Calculated properties

Formula & System & Functional & Remark & Surface stress along the 7.26 Å cell edge (tensile positive) [N/m] & Surface stress f_⊥ (perpendicular to the 7.26 Å cell edge, positive for tension) [N/m] & Unsigned shear surface stress along the cell's 7.26 Å side [N/m] \\
\hline
vacuum-separated HfO2 (111) slab containing 5 cation layers and constructed from the monoclinic structure (space group P21/c) & adsorbate density 3 H2O/49 Å² on each face & r²SCAN+rVV10 & not checked against measurements & 1.88 & -0.26 & 0.65 \\